Computed values

compound & space group & method & mean Bader charge (Mg) [e] & mean Bader charge (Au) [e] & mean Bader charge (In) [e] \\
\hline
InAu$_8$Mg$_2$ & Immm, #71 & DFT-r2SCAN & 1.65 & -0.53 & 0.93 \\